{"compound": "ScIrSi", "space_group": "Pnma", "method": "r²SCAN+rVV10", "principal plasma energy ratio ħω_p,mid/ħω_p,max": 1, "solar absorptivity of a planar surface [%]": 53, "T_vis (daylight, 10 nm thick film) [%]": 25, "−ε1/ε2 at 633 nm": 0.00, "reflectance at 633 nm [%]": 45, "absolute reflectance anisotropy between polarizations at 633 nm [points]": 5}
{"compound": "Zr5Sn3O", "space_group": "P63/mcm", "method": "r²SCAN", "principal plasma energy ratio ħω_p,mid/ħω_p,max": 0.57, "solar absorptivity of a planar surface [%]": 49, "T_vis (daylight, 200 nm thick film) [%]": 0.00, "−ε1/ε2 at 555 nm": 0.00, "reflectance at 555 nm [%]": 47, "absolute reflectance anisotropy between polarizations at 555 nm [points]": 4}
{"compound": "Sb₂Se", "space_group": "P-3m1, no. 164", "method": "r²SCAN+D4", "remark": "only rough, in a semimetal", "principal plasma energy ratio ħω_p,mid/ħω_p,max": 1}
{"compound": "La2Rh2Sn", "space_group": "P4/mbm", "method": "r²SCAN", "principal plasma energy ratio ħω_p,mid/ħω_p,max": 0.90, "solar absorptivity of a planar surface [%]": 42, "T_vis (daylight, 10 nm thick film) [%]": 26, "−ε1/ε2 at 800 nm": 0.10, "reflectance at 800 nm [%]": 61, "absolute reflectance anisotropy between polarizations at 800 nm [points]": 1}
{"compound": "Fe7Ni3", "space_group": "P4/mmm", "method": "r²SCAN", "principal plasma energy ratio ħω_p,mid/ħω_p,max": 1, "solar absorptivity of a planar surface [%]": 36, "T_vis (daylight, 10 nm thick film) [%]": 20, "−ε1/ε2 at 250 nm": 0.64, "reflectance at 250 nm [%]": 52, "absolute reflectance anisotropy between polarizations at 250 nm [points]": 0}
{"compound": "YUB₈", "space_group": "Cmmm, no. 65", "method": "r²SCAN", "principal plasma energy ratio ħω_p,mid/ħω_p,max": 0.74, "solar absorptivity of a planar surface [%]": 49, "T_vis (daylight, 200 nm thick film) [%]": 0.00, "−ε1/ε2 at 555 nm": 0.00, "reflectance at 555 nm [%]": 45, "absolute reflectance anisotropy between polarizations at 555 nm [points]": 6}
{"compound": "Cs₂RbAu₇", "space_group": "Cmmm, no. 65", "method": "r²SCAN", "principal plasma energy ratio ħω_p,mid/ħω_p,max": 0.58, "solar absorptivity of a planar surface [%]": 58, "T_vis (daylight, 10 nm thick film) [%]": 44, "−ε1/ε2 at 633 nm": 0.00, "reflectance at 633 nm [%]": 31, "absolute reflectance anisotropy between polarizations at 633 nm [points]": 23}
{"compound": "Y₃Te₄", "space_group": "R3m, no. 160", "method": "r²SCAN", "principal plasma energy ratio ħω_p,mid/ħω_p,max": 1, "solar absorptivity of a planar surface [%]": 68, "−ε1/ε2 at 1550 nm": 0.00, "reflectance at 1550 nm [%]": 44, "absolute reflectance anisotropy between polarizations at 1550 nm [points]": 2}
{"compound": "Ta₂Cr₂C₃", "space_group": "R-3m, no. 166", "method": "r²SCAN", "principal plasma energy ratio ħω_p,mid/ħω_p,max": 1, "solar absorptivity of a planar surface [%]": 40, "T_vis (daylight, 10 nm thick film) [%]": 19, "−ε1/ε2 at 633 nm": 0.26, "reflectance at 633 nm [%]": 68, "absolute reflectance anisotropy between polarizations at 633 nm [points]": 2}
{"compound": "Hg8Bi", "space_group": "P-1", "method": "r²SCAN+rVV10", "principal plasma energy ratio ħω_p,mid/ħω_p,max": 0.97, "solar absorptivity of a planar surface [%]": 26, "T_vis (daylight, 10 nm thick film) [%]": 23, "−ε1/ε2 at 532 nm": 0.72, "reflectance at 532 nm [%]": 66, "absolute reflectance anisotropy between polarizations at 532 nm [points]": 7}
{"compound": "Bi2In2S5", "space_group": "P-3m1", "method": "r²SCAN+rVV10", "remark": "only rough, in a semimetal", "principal plasma energy ratio ħω_p,mid/ħω_p,max": 1}
{"compound": "Mo₅B₃", "space_group": "I4/mcm, no. 140", "method": "r²SCAN", "principal plasma energy ratio ħω_p,mid/ħω_p,max": 0.90, "solar absorptivity of a planar surface [%]": 33, "T_vis (daylight, 10 nm thick film) [%]": 26, "−ε1/ε2 at 350 nm": 0.00, "reflectance at 350 nm [%]": 50, "absolute reflectance anisotropy between polarizations at 350 nm [points]": 2}
{"compound": "In₃Se₄", "space_group": "R-3m, no. 166", "method": "r²SCAN", "principal plasma energy ratio ħω_p,mid/ħω_p,max": 1, "solar absorptivity of a planar surface [%]": 61, "T_vis (daylight, 10 nm thick film) [%]": 53, "−ε1/ε2 at 633 nm": 0.00, "reflectance at 633 nm [%]": 28, "absolute reflectance anisotropy between polarizations at 633 nm [points]": 4}
{"compound": "TbFeB", "space_group": "P4/nmm, no. 129", "method": "r²SCAN", "principal plasma energy ratio ħω_p,mid/ħω_p,max": 0.90, "solar absorptivity of a planar surface [%]": 47, "T_vis (daylight, 10 nm thick film) [%]": 33, "−ε1/ε2 at 633 nm": 0.00, "reflectance at 633 nm [%]": 51, "absolute reflectance anisotropy between polarizations at 633 nm [points]": 9}
{"compound": "LiCaPd", "space_group": "Pnma, no. 62", "method": "r²SCAN", "principal plasma energy ratio ħω_p,mid/ħω_p,max": 0.89, "solar absorptivity of a planar surface [%]": 39, "T_vis (daylight, 10 nm thick film) [%]": 38, "−ε1/ε2 at 633 nm": 0.43, "reflectance at 633 nm [%]": 56, "absolute reflectance anisotropy between polarizations at 633 nm [points]": 4}
{"compound": "MnCo₃Ga₂", "space_group": "Cmmm, no. 65", "method": "r²SCAN", "principal plasma energy ratio ħω_p,mid/ħω_p,max": 0.84, "solar absorptivity of a planar surface [%]": 45, "T_vis (daylight, 10 nm thick film) [%]": 28, "−ε1/ε2 at 633 nm": 0.00, "reflectance at 633 nm [%]": 52, "absolute reflectance anisotropy between polarizations at 633 nm [points]": 10}